Calculated properties

cubic perovskite thallium manganese fluoride, lattice parameters set to KMnF3 values / MACE-MPA-0 (machine-learned potential) / G_Hill: 28.88 GPa / E_VRH: 76.11 GPa / elastic stiffness constant C11: 111.8 GPa / elastic stiffness constant C12: 48.39 GPa / elastic stiffness constant C44: 27.12 GPa / Voigt-Reuss-Hill Poisson ratio ν_VRH: 0.318
Ga2FeMnF10 (space group C2/m) / DFT (PBE) / G_Hill: 33.29 GPa / E_VRH: 88.67 GPa / maximum spin magnetic moment on a single atom: 4.066 μB